1. Cu5InP (P4/mmm): GGA-PBEsol (remark: without LO-TO splitting) highest-frequency Γ mode without LO–TO splitting 327 1/cm